| Crystal | Case | Method | Remark | Quadrupole coupling C_Q of ¹⁷O [MHz] |
|---|---|---|---|---|
| low-density amorphous structure of InGaZnO$_{4}$ at 4.75 grams per cubic centimetre | O atom (bonded to 2 In and 1 Ga; 3.31 Å from the defect) at interstitial H (charge +1; as a hydroxyl; nearest metals Zn at 2.6 Å, Zn at 2.6 Å and In at 3.1 Å) | LAK on r2SCAN geometries | such values missed their lab check; a learned potential made the glass | 3.92 |